First-principles data

tantalum titanium carbide Ta2TiC3 [P-3m1], neutral Ti vacancy defect, 48-atom supercell, referenced to the pure elements by DFT (PBEsol) => formation energy 7.60 eV